IrMnZr in Imma, (101) surface, terminated by Zr over Mn
functional: DFT (r2SCAN)
work function: 4.0 eV